Computed values

According to r2SCAN + Landauer transport, Si at the Σ9 (221)[1-10] symmetric tilt grain boundary in fcc Cu (substituting for Cu, 5.21 solute atoms per nm²) (remark: this method missed its lab check on pure metals' clean boundaries; may not be converged) has an increase in resistance-area product over the clean boundary of 0.118 fΩ m², an area-normalized resistance of 0.367 fΩ m², an average electron reflection coefficient of 29.5 % and a Landauer conductance divided by cross-sectional area of 0.8030 ×10¹⁵ S/m².
According to PBEsol + Landauer transport, the symmetric [1-10] tilt boundary Σ19 (116) with N solute in its core in body-centred cubic Mo (solute in interstitial positions, 1.63 per nm² of boundary area) (remark: the same calculation in r2SCAN missed its lab check on pure metals' clean boundaries; may not be converged) has an increase in resistance-area product over the clean boundary of -0.108 fΩ m², an area-normalized resistance of 0.712 fΩ m², an average electron reflection coefficient of 47.5 % and a Landauer conductance divided by cross-sectional area of 0.6673 ×10¹⁵ S/m².
According to PBEsol + Landauer transport, C_i at the asymmetric 64° GB (8 -9 1 12)/(3 2 -5 -18), hcp Ru (stability rank 101 (of 106 sites, from the most stable down) by ML interatomic potential, 0.8 solute atoms per nm² of area) (remark: the same calculation in r2SCAN missed its lab check on pure metals' clean boundaries) has an increase in resistance-area product over the clean boundary of 0.060 fΩ m², an area-normalized resistance of 0.752 fΩ m², an average probability that an electron coming from the (8 -9 1 12) grain is reflected of 55.5 %, an average probability that an electron coming from the (3 2 -5 -18) grain is reflected of 57.2 % and a Landauer conductance divided by cross-sectional area of 0.7494 ×10¹⁵ S/m².